Hg2Nb2O7 (Fd-3m) by DFT-r2SCAN -> niobium electric field gradient (Vzz) 1.13 ×10²¹ V/m², ηQ(Nb) 0.00, modulus of the niobium nuclear quadrupole coupling e²Qq/h 8.73 MHz, maximum niobium nuclear quadrupole resonance (NQR) frequency 1.45 MHz
K₃Tb₂SbTe₆ (C2/m) by r²SCAN+rVV10 shifted to the HSE06 gap -> refractive index extrapolated to infinite wavelength 2.79, ε∞ 7.77, 589 nm refractive index 3.31, long-wavelength Δn 0.283, refractive-index anisotropy at 589 nm 0.590, energy at which direct absorption first reaches 1 per micrometre 2.56 eV
CH₆BeBr₃P (Pc) by r²SCAN+rVV10 -> calculated Eg^dir 5.16 eV
Y4IrTeSe2 (P2/m) by r²SCAN+rVV10 -> C46 18.8 GPa
Zr3RhPd2 (Cmmm) by DFT-r2SCAN -> calculated band gap 0.00 eV
AgSb3 (R-3m) by r²SCAN+rVV10 -> silver electric field gradient (Vzz) 0.97 ×10²¹ V/m², ηQ(Ag) 0.00
CsGaCr₂O₈ (C2/m) by DFT-r2SCAN -> energy offset between the first and second valence bands 0.20 eV
La2MgIr3P4 (P-4m2) by DFT-r2SCAN -> resistivity–mean free path product along the worst axis 37.2 ×10⁻¹⁶ Ω m²